Computed values

At the r²SCAN level, wurtzite Al0.83Sc0.17N with Gd on 4.17% of the cation sites (stress-free, one quasi-random Al38Sc8Gd2N48 cell, lowest unconstrained path found for polarization reversal in 48 formula units) (remark: not checked against measurements) shows a ferroelectric switching barrier of 69.8 meV per formula unit.
At the HSE06 (relaxed in HSE06) level, substitutional F at the O site in amorphous InGaZnO₄ quenched at 3 K/ps (remark: a learned potential made the glass; not checked against measurements) shows a standard deviation over sites of the reaction energy for filling the O vacancy from ½F₂ (charge 0 when empty, +1 when filled, Fermi level at the CBM) of 0.40 eV and a standard deviation over sites of the reaction energy for filling the O vacancy from ½F₂ (charge +2 when empty, +1 when filled, Fermi level at the CBM) of 0.69 eV.
At the LC-ωPBE-D3(BJ)/SMD//B3LYP-D4 with no outer waters and a literature proton hydration energy level, the aqueous equilibrium C4H15N3²⁺ ⇌ C4H14N3⁺ + H⁺ (ligand, in any protonation state: diethylenetriamine) (remark: the same calculation in ωB97M-V/SMD missed its lab check; the method's mean absolute error on like measurements is 3.8 log units) shows a dissociation constant (pKa, 25 °C) of 9.0.
According to r2SCAN+rVV10 with HSE06 band edges, interstitial Ti in 2H-MoS2 (P63/mmc) (remark: not converged with the cell's size; a lower state may be missing; less sure for a partly filled d or f shell) has a trap level E_t − E_v (+/0) of 1.46 eV and a trap depth E_c − E_t (+/0) of 0.02 eV.
At the RPBE level, the Σ7 (321)[-111] symmetric tilt grain boundary in bcc Mo (tension ⊥ GB, T = 0 K, fixed lateral cell, 30-site bicrystal, min. width 2.7 Å, GB–GB distance 13 Å, E_cut 450 eV, ε vs. clean bicrystal length, tension > 0) shows a stress along the loading direction at 0% strain of -0.2 GPa, a stress along the loading direction at 3% strain of 8.7 GPa, a stress along the loading direction at 6% strain of 15.8 GPa, a stress along the loading direction at 9% strain of 21.1 GPa, a stress along the loading direction at 9.75% strain of 21.9 GPa and a stress along the loading direction at 10.5% strain of 19.5 GPa.
According to r²SCAN, Ga_Al point defect close to the interface of amorphous Al₂O₃ on amorphous InGaZn₄O₇ (4-coordinated site (all O) in amorphous Al₂O₃, 5.2 Å away from interface 1) (remark: one site in one model; shallow levels aren't counted) has a q for E_VBM ≤ E_F ≤ E_CBM in a-InGaZn₄O₇ of 0.00 e.
According to RPBE on r2SCAN geometries, vacancy-assisted zinc migration in nickel monoaluminide (Pm3̄m, #221) (substitutional on the Ni site, paired with V_Ni) (remark: not checked against measurements) has a solute–vacancy binding enthalpy at 0 K (positive when the pair is bound) of 0.06 eV.
At the rev-vdW-DF2//r2SCAN+rVV10 level, the reaction O-H* + WF6 → O-WF5* + HF (first ligand exchange) on hydroxylated α-Al₂O₃(0001) with 15.3 bridging OH/nm² (in-plane supercell area 1.37 nm²) (remark: r2SCAN+rVV10 missed its lab check on barriers) shows an activation energy referenced to an intermediate of 0.43 eV, an E_TS relative to separated reactants of -0.50 eV, a reverse activation barrier with an intermediate as starting state of 0.68 eV and an effective energy barrier including the desorption step (largest climb from any state to any later state) of 0.74 eV.
According to r2SCAN+rVV10, polar o-ZrO₂ with 3.12% of the cations replaced by Ce (zero external stress, random alloy modelled by one Zr₃₁CeO₆₄ SQS) has a mean static relative permittivity at constant strain of 25.7, a low-frequency dielectric constant along [100], the long axis, at constant strain of 21.9, a static dielectric constant along b at fixed strain of 27.4 and a static dielectric constant along the polar c axis at fixed strain of 27.7.
At the LC-ωPBE + transition-state theory with a kT/h prefactor level, near-interface Si dangling bond (back bonds: 2 N, 1 O) in Si₄O₅N₂ on Si(001) (1.9 Å into the amorphous Si4O5N2 from interface 1, total charge 0, reaction: Si• + NH3 → Si-NH2 + H) (remark: one path at one site in one model; the bonds that change differ from those named; the released atom ends up bonded, not free; not checked against measurements) shows a common logarithm of the zero-point-corrected back-reaction rate in s⁻¹ at 125 °C of -5.7 and a common logarithm of the zero-point-corrected back-reaction rate in s⁻¹ at 400 °C of 2.1.
According to CCSD(T)//ωB97X-D3(BJ), the gas-phase dissociation NbO(OMe)2 → Nb(OMe)2 + O (remark: not checked against measurements; some of this molecule's thresholds have a large triples correction) has a bond dissociation energy D_0 of 7.30 eV.
At the PBEsol on r2SCAN geometries level, an extra Rh atom in amorphous Ta36Si14N50 (relaxed from the largest voids, mean over sites) (remark: not checked against measurements; a learned potential made the glass; the glass settled further at some sites) shows a dissolution energy relative to bulk Rh of -0.30 eV.
At the ωB97X-D3(BJ) level, the gas-phase reaction CoCp(CO)2 + Si(NH2)4 → Co(NH2)(CO)2 + Si(NH2)3(cyclo[CHCHCHCHCH]) (second reactant: a molecular model of an amino group; surface modeled: silicon nitride) (remark: another of the model's groups binds in the highest saddle, which may lie too low) shows a triplet-path activation entropy from the free reactants (298 K, 1 bar) of -167.4 J/(mol K) and a ΔZPE‡ relative to separated reactants (triplet path) of 0.0 kJ/mol.
At the r2SCAN+rVV10 level, a (100) slab in vacuum with 12 cation layers cleaved from bulk rock-salt MgO (space group Fm-3m) (zero adsorbate coverage) (remark: not checked against measurements) shows a surface energy γ (mean of both faces) of 1.28 J m⁻², an energy relative to the bulk rock salt (Fm-3m) phase of 117.0 meV per cation and a size of the vacuum-level shift from one face to the other of 0.00 eV.
According to transition-state theory on rev-vdW-DF2//r2SCAN+rVV10, methoxo(methyl)bis(methylcyclopentadienyl)hafnium adsorbed on a full inhibitor layer of trimethoxy(propyl)silane (bound by Si(nPr)(OMe)3 + H* → SiC5H13O2* + CH4O; 2.5 per nm²), less one molecule per cell, on amorphous HfO2 with 6.7 OH per nm² (1.19 nm² cell, gas at 10 Pa) (remark: not checked against measurements; one patch of a glass that a learned potential made; with estimated vibrations) has a log10 θ_eq of the intact molecule at 250 °C, neglecting reactions of -6.4.
At the r2SCAN + Boltzmann transport with a constant relaxation time level, LaOs4B4 (P42/n) (r2SCAN structure) (remark: this method missed its lab check on Hall coefficients for a constant mean free path) shows a weak-field ordinary Hall coefficient at 295 K with the magnetic field along the a axis of 4.87 ×10⁻¹⁰ m³/C, a low-field ordinary Hall coefficient R_H at 295 K for B ∥ c of 2.40 ×10⁻¹⁰ m³/C and an ordinary R_H at 295 K (low-field limit, directional average, negative if electron-like) of 4.05 ×10⁻¹⁰ m³/C.